First-principles data

When a surface Al atom (bonded to H and 3 N; 0.1 Å above the adsorbate-free surface's top heavy atom) beside reacted SiH4 (split into SiH3 (on N) and H (on Al)) on clean (10-10) surface of AlN (coverage 1.08 per nm²) is calculated with PBEsol ΔSCF on r2SCAN+rVV10 geometries (remark: its lab check passed, but had no case like this; other products may be lower), the Al 2p3/2 relative binding energy (substrate line set to zero) is 0.47 eV. When an Al atom (bonded to C, and to 2 O of the surface) of intact adsorbed AlMe on α-Al2O3 (0001) (hydroxylated, bridging OH: 15.3 nm⁻²) (coverage 0.73 per nm²) is calculated with r2SCAN ΔSCF on r2SCAN+rVV10 geometries (remark: not checked against measurements; at best metastable, as a reacted form is lower; a bond of the surface opens), the core-level Al 2p3/2 binding-energy shift (relative to Al bonded to C in gaseous AlMe) is -4.77 eV, the initial-state part of the Al 2p3/2 shift (relative to Al bonded to C in gaseous AlMe) is -2.63 eV and the final-state (screening) part of the Al 2p3/2 shift (relative to Al bonded to C in gaseous AlMe) is -2.14 eV. When a surface Al atom (bonded to 6 Ru and 3 Al, and to C and W of the adsorbate; 0.1 Å below the adsorbate-free surface's top heavy atom) beside intact adsorbed W(CO)6 on clean (110) surface of RuAl (coverage 1.00 per nm²) is calculated with PBEsol ΔSCF on r2SCAN+rVV10 geometries (remark: its lab check passed, but had no case like this; at best metastable, as a reacted form is lower), the Al 2p3/2 relative binding energy (substrate line set to zero) is 0.57 eV. When a surface Al atom (bonded to 6 Ni and 2 Al, and to F and N of the adsorbate; 0.3 Å above the adsorbate-free surface's top heavy atom) beside reacted NF3 (split into N (on Al and Ni) and 3 × F (on Al)) on clean (110) surface of NiAl (coverage 1.08 per nm²) is calculated with r2SCAN ΔSCF on r2SCAN+rVV10 geometries (remark: its lab check passed, but had no case like this; other products may be lower), the Al 2p3/2 relative binding energy (substrate line set to zero) is 0.72 eV, the initial-state Al 2p3/2 chemical shift referenced to the substrate signal is 0.32 eV and the final-state contribution to the Al 2p3/2 core-level shift relative to the substrate peak is 0.40 eV.